formula & space group & system & theory & remark & surface energy σ [J/m2] \\
\hline
Mg-Zr-Rh-Zn compound MgZrRhZn & F-43m, no. 216 & (1 1 0) surface, 6.8 Å thin film & r²SCAN-L & doubtful: it includes the strain energy of another functional's geometry & 1.38 \\
Ta-Au-Al compound Ta$_{2}$AuAl & P4mm, no. 99 & (1 1 0) surface, 8.0 Å thin film & WC & doubtful: it includes the strain energy of another functional's geometry & 2.23 \\
TiIrCoSi & F-43m & (110) surface, 10.4 Å film & r²SCAN & not the ground state & 2.06 \\
Ta-W-Mn compound Ta$_{2}$WMn & Pmma, no. 51 & (1 0 0) surface, 8.9 Å thin film & LDA & doubtful: it includes the strain energy of another functional's geometry & 3.17 \\
Hf-V-Au compound HfVAu$_{4}$ & P4/mmm, no. 123 & (1 1 0) surface, 4.9 Å thin film & HSE & doubtful: it includes the strain energy of another functional's geometry & 1.10 \\
In-Ga-Sn compound In$_{6}$GaSn$_{2}$ & C2/m, no. 12 & (1 0 0) surface, 12.4 Å thin film & LDA & doubtful: it includes the strain energy of another functional's geometry & 0.59 \\
CaSn2Bi2 & Cmcm & (001) surface, 9.2 Å film & r²SCAN & doubtful: it includes the strain energy of another functional's geometry & 0.42 \\
barium rhenium fluoride (BaReF$_{6}$) & R-3m, no. 166 & (11-20) surface, 7.5 Å thin film & GGA-PBEsol & - & 0.19 \\
Ta-W-Mo compound TaW$_{2}$Mo$_{8}$ & C2/m, no. 12 & (0 0 1) surface, 17.8 Å thin film & HSE & doubtful: it includes the strain energy of another functional's geometry & 3.69 \\
Ti-W compound TiW$_{4}$ & I4/m, no. 87 & (1 1 0) surface, 10.0 Å thin film & r²SCAN+rVV10 & - & 4.37 \\
hafnium titanium carbide (HfTi$_{2}$C$_{2}$) & R-3m, no. 166 & (11-20) surface, 6.3 Å thin film & SOGGA & doubtful: it includes the strain energy of another functional's geometry & 3.14 \\
Ba-Ca compound Ba$_{3}$Ca & P-6m2, no. 187 & (11-20) surface, 4.2 Å thin film & HSEsol & doubtful: it includes the strain energy of another functional's geometry & 0.37 \\
yttrium niobium nitride (YNbN$_{2}$) & P6$_{3}$/mmc, no. 194 & (11-20) surface, 6.3 Å thin film & GGA-PBEsol & - & 2.57 \\
tantalum carbide (Ta$_{3}$C$_{2}$) & R-3c, no. 167 & (10-11) surface, 4.5 Å thin film & MS-B86bl & doubtful: it includes the strain energy of another functional's geometry & 3.18 \\
Mg-Rh-In compound MgRh$_{3}$In$_{2}$ & P-3m1, no. 164 & (10-10) surface, 15.5 Å thin film & MS-PBEl & doubtful: it includes the strain energy of another functional's geometry & 1.89 \\
Y-Sc-Ag compound Y$_{3}$ScAg$_{2}$ & P4/mmm, no. 123 & (1 1 0) surface, 7.5 Å thin film & mBEEF & doubtful: it includes the strain energy of another functional's geometry & 0.97 \\
Ag2Cu3F8 & C2/m & (110) surface, 5.1 Å film & GGA-PBEsol & - & 0.19 \\
ScVO3 & R-3 & (0001) surface, 9.3 Å film & r²SCAN & - & 1.45 \\
Mg-Cu compound MgCu$_{2}$ & P6$_{3}$/mmc, no. 194 & (10-10) surface, 4.3 Å thin film & r²SCAN & - & 1.29 \\
V-Tc compound VTc & Pm-3m, no. 221 & (1 1 0) surface, 6.3 Å thin film & GGA-PBEsol & - & 3.34 \\
GaAl$_{4}$P$_{4}$As & Imm2, no. 44 & (1 0 0) surface, 7.8 Å thin film & LDA & doubtful: it includes the strain energy of another functional's geometry & 1.02 \\
Mg-Y-Pd-Au compound Mg$_{3}$Y$_{3}$Pd$_{2}$Au & P-62m, no. 189 & (10-10) surface, 19.3 Å thin film & HSE & doubtful: it includes the strain energy of another functional's geometry & 1.17 \\
Mg-Fe compound MgFe$_{2}$ & P6$_{3}$/mmc, no. 194 & (10-10) surface, 12.4 Å thin film & PET-OMat-S (machine-learned potential) & - & 1.46 \\
chromium carbide (Cr$_{2}$C) & R-3m, no. 166 & (11-20) surface, 6.9 Å thin film & WC & doubtful: it includes the strain energy of another functional's geometry & 3.72 \\